formula	symmetry	functional	lattice thermal conductivity along the most conductive direction at 300 K (BTE, r2SCAN) [W/mK]
monoclinic TaAlSrO5	C2/c, #15	r2SCAN	5.92
tetragonal Sr2GaTaO6 (strontium gallium tantalate)	I4/m, #87	r2SCAN	5.02